| Formula | Symmetry | Case | Theory | Remark | Change in fault energy per 1% of sites, estimated for a dilute random solid solution [mJ/m²] |
|---|---|---|---|---|---|
| Ru | P63/mmc | Cu substituting for Ru at the I2 intrinsic stacking fault on (0001) | r²SCAN | this method missed its lab check; the reference site may not be converged | -19.7 |
| Cu | Fm-3m | Pb on Cu's site at the coherent twin boundary on (111) | r²SCAN | this method missed its lab check | -3.5 |
| Zr | P63/mmc | Fe substituting for Zr at the I2 intrinsic stacking fault on (0001) | r²SCAN | this method missed its lab check | -9.1 |
| Ir | Fm-3m | Mg on Ir's site at the intrinsic stacking fault on (111) | r²SCAN | this method missed its lab check | -25.0 |